Computed values

With LDA, we obtain for YScN2 (#8) (remark: doubtful: it includes the strain energy of another functional's geometry) an energy relative to the C2/m order of -5.123 meV/atom.

With GGA-PBE, we obtain for Pb2ScTaS6 (#53) an energy relative to the C2/m order of 18.61 meV/atom.

Calculations on LuAg2GaO4 (#1) with PBEsol0 (remark: doubtful: it includes the strain energy of another functional's geometry) yield an energy relative to the C2/m order of -10.27 meV/atom.

Calculations on Pb4AsTe2Br (#1) (Cm configuration) with LDA (remark: doubtful: it includes the strain energy of another functional's geometry) yield an energy relative to the C2/m order of 0.393 meV/atom.